DFT results

1. CdTe (No. 216), indium on a cadmium site at a coherent twin boundary (CTB) on (111), a rotation twin, charge +1: PBEsol on r2SCAN geometries (remark: not checked against measurements) dopant segregation energy at the site closest to the fault plane, taken from the side of the polar fault with the lower dopant energy, negative values meaning segregation is favored 0.005 eV, dopant segregation energy at the most favorable site near the fault, taken from the side of the polar fault with the lower dopant energy, negative values meaning segregation is favored 0.001 eV